First-principles data

Within r²SCAN+rVV10, the reaction Mo(CO)5* + H2 → Mo(CO)5(H2) (which leaves the surface) on AlN(0001), with NH2 on three in four of the top Al atoms and NH3 on the rest, carrying the product of Mo(CO)6 → Mo(CO)5* + CO (1.00 nm² supercell) (remark: not checked against measurements; the polar slab has an unscreened field) is found to have an activation barrier (from the adsorbed state) of 0.93 eV, a transition-state energy (relative to the separated reactants) of 0.86 eV, a reaction energy (from the separated reactants to the adsorbed products) of 0.32 eV, a reaction energy (from the separated reactants to the separated products) of 0.78 eV and a desorption energy of the gaseous product of 0.46 eV. Within RPBE//r²SCAN+rVV10, the reaction SiMe3(NMe2) → SiMe3* + NMe2* (SiMe3(NMe2) = (dimethylamino)trimethylsilane) on bare Ru(10-10) (0.92 nm² cell) (remark: r2SCAN+rVV10 missed its lab check on barriers; its electronic state is in doubt; r2SCAN+rVV10's magnetism here may be an artefact) is found to have an activation barrier (from the adsorbed state) of 1.44 eV and a transition-state energy (relative to the separated reactants) of 1.60 eV. The reaction H* + Br* → HBr(g) (recombinative desorption) at the two atoms of one dimer (Si-H and Ge-Br) on H/Si(001)-(2×1), H-covered everywhere but the reaction site (2.36 nm² surface cell) was studied in RPBE//r²SCAN+rVV10 (remark: r2SCAN+rVV10 missed its lab check on barriers; the saddle may be that of another motion), where its activation barrier equals 2.23 eV, its reverse barrier (from the adsorbed products) equals -0.01 eV and its overall barrier (largest rise from any state to a later one, desorption included) equals 2.24 eV. Within RPBE//r²SCAN+rVV10, the etch step (*O)2SiF2 + CF2(g) → (*O)SiF2-CF2-*O (CF2 inserting into the Si-O back bond; once the site has reacted with 1 HF) on amorphous SiO2 with 4.1 OH per nm² (at a site with one Si that starts bonded to F at 1.57, F at 1.58, O at 1.59 and O at 1.61 Å, whose 1.61 Å bond breaks, 1.45 nm² cell) (remark: r2SCAN+rVV10 missed its lab check on barriers; one patch of a glass that a learned potential made; one site of one small amorphous model; the surface is metastable, as it has a lower form) is found to have an activation barrier (from the adsorbed state) of 0.79 eV, a transition-state energy (relative to the separated reactants) of 0.71 eV and a reverse barrier of 1.24 eV.